{"compound": "single H substituting for one O in amorphous In–Hf oxide of composition In:Hf = 5:1", "system": "charge +1, with H bonded to In at 1.91 Å, In at 1.99 Å, and 2.58 Å from the nearest O", "method": "DFT (r2SCAN)", "remark": "a learned potential made the glass; this method's wavenumbers just missed their lab check", "ω_max of H (harmonic) [1/cm]": 1399, "Bader charge of H [e]": -0.50}